{"formula": "stepped silicon (001)-(2×1) surface, rebonded SB edge structure, all other surface sites capped by H", "case": "reaction Si2H6(g) → SiH3* + SiH3* (dissociative adsorption) at two neighbouring rebonded atoms at a step's foot (bare Si and bare Si), 4.73 nm² cell", "xc": "r²SCAN+rVV10", "smaller of the two new Si–Si bond distances in the product structure [Å]": 2.34, "bond length r(Si–Si) in the reaction product (longer of two bonds created) [Å]": 2.35}